## ZrPd<sub>6</sub>Bi in P4/mmm, no. 123, neutral Pd-on-Bi antisite defect (Pd<sub>Bi</sub>), vs. pure elements, 32 atoms/cell
r2SCAN meta-GGA results
formation energy: 0.01 eV

## RuRh2Ga3 in P-3m1
r2SCAN+D3(BJ) results
DOS near E<sub>F</sub> (about ±0.4 eV): 0.236 states/eV per atom

## Sr<sub>2</sub>Pd<sub>2</sub>Ag in P4/mbm, no. 127, (100)-oriented surface, t<sub>film</sub> = 18.5 Å
r2SCAN meta-GGA results
DOS near E<sub>F</sub> (about ±0.2 eV): 0.423 states/eV per atom

## YIrO4 in P21/c, (001) surface, 7.2 Å film
SevenNet-0 (machine-learned potential) results
surface energy γ: 0.92 J/m^2

## W<sub>3</sub>Ru in Pm-3n, no. 223, vanadium at the W position, 1-in-24 replacement
HSE06 hybrid DFT results
DOS near E<sub>F</sub> (about ±0.4 eV): 0.758 states/eV per atom

## YRu2Zn2C in P4/mmm, Cl substituting for C, 1 in 4
HSE06 hybrid DFT results
energy of substitution: 0.65 eV

## Mg8N4H3F in R-3m
optB88-vdW results
remark: doubtful: it includes the strain energy of another functional's geometry
formation enthalpy: -1.14 eV per atom

## MgMn<sub>2</sub>Cl<sub>6</sub> in C2/m, no. 12
r2SCAN meta-GGA results
remark: not the ground state
largest atomic spin magnetic moment: 4.567 Bohr magnetons

## InGaSeTe in P63mc
rVV10 results
remark: without LO-TO splitting
highest-frequency Γ mode without LO–TO splitting: 238 cm-1

## normal spinel NiAl<sub>2</sub>O<sub>4</sub>, Sn at the Al position (Sn<sub>Al</sub>), 1-in-16 replacement
r2SCAN+rVV10 results
remark: doubtful: it includes the strain energy of another functional's geometry
energy of substitution: 1.24 eV

## CaPtP in P63/mmc, (11-20) surface, 8.0 Å film
r2SCAN meta-GGA results
DOS near E<sub>F</sub> (about ±0.2 eV): 0.634 states/eV per atom

## Al<sub>2</sub>S<sub>3</sub> in I4<sub>1</sub>md, no. 109
DFT (PBEsol) results
stiffness matrix element C44: 20.84 GPa
VRH Poisson's ratio: 0.246
longitudinal sound velocity v<sub>l</sub> (polycrystalline): 5.157 km s⁻¹
aggregate shear-wave velocity V<sub>S</sub>: 2.994 km s⁻¹
θ<sub>D</sub> from elastic constants: 345.0 K

## AuBi2Sb in R-3m, (10-10) surface, 3.7 Å film
EV93 results
computed bandgap energy: 0.00 eV

## Pd<sub>6</sub>AgBi in P4/mmm, no. 123, neutral Ag-on-Bi antisite defect (Ag<sub>Bi</sub>), 32-atom supercell
HSE06 hybrid DFT results
DOS near E<sub>F</sub> (about ±0.4 eV): 0.589 states/eV per atom

## FeIr4Co3 in C2/m, Ru substituting for Ir, 1 in 16
DFT-LDA results
DOS near E<sub>F</sub> (about ±0.4 eV): 1.458 states/eV per atom
spin polarization P close to the Fermi level: 0.50 %
total spin magnetic moment of the cell: 17.14 Bohr magnetons
largest atomic spin magnetic moment: 2.340 Bohr magnetons

## Y3CoAl3Sn2 in P-62m, (10-10) surface, 12.4 Å film
r2SCAN+rVV10 results
computed bandgap energy: 0.00 eV

## CdZn<sub>4</sub>Se<sub>4</sub>Te in I-4m2, no. 119
r2SCAN meta-GGA results
harmonic mean of the directional hole effective masses: 0.272 m0

## Mg<sub>2</sub>ZnN<sub>2</sub> in I4/mmm, no. 139, (100)-oriented surface, t<sub>film</sub> = 7.8 Å
GAM results
surface energy γ: 1.34 J/m^2

## Sc<sub>3</sub>Ru<sub>2</sub>Ir in P4/mmm, no. 123, neutral vacant Ru site (Va<sub>Ru</sub>), vs. pure elements, 24 atoms/cell
r2SCAN meta-GGA results
remark: doubtful
formation energy: 1.00 eV

## Y<sub>2</sub>ScIrGa<sub>3</sub>SnGe in Pm, no. 6
DFT-LDA results
remark: doubtful: it includes the strain energy of another functional's geometry
formation enthalpy: -0.80 eV per atom

## MnFe2B in I-4, (110) surface, 11.8 Å film
DFT (PBEsol) results
remark: doubtful
DOS near E<sub>F</sub> (about ±0.2 eV): 1.059 states/eV per atom
spin polarization P close to the Fermi level: 6.26 %
largest atomic spin magnetic moment: 2.750 Bohr magnetons

## Ru<sub>2</sub>NiCuAl<sub>4</sub> in I4mm, no. 107, (100)-oriented surface, t<sub>film</sub> = 4.0 Å
HSE12s results
computed bandgap energy: 0.00 eV

## NiAu3 in P4/mmm, Ag substituting for Au (next to 12 Au), 1 in 24
DFT (PBEsol) results
DOS near E<sub>F</sub> (about ±0.4 eV): 0.905 states/eV per atom

## NbWO4 in I41md, neutral W-on-Nb antisite, 36-atom cell, from the pure elements
r2SCAN+SOC results
remark: doubtful: it includes the strain energy of another functional's geometry
formation energy: 2.20 eV